Simulation summary

Task: estimate the EAM (force field) result for orthorhombic W2Cu (Fmmm) (remark: doubtful: it relaxed to a cell whose proportions differ from the given one's by over 8%; without LO-TO splitting).
Answer: maximum zone-center phonon frequency (no LO-TO splitting) 227 1/cm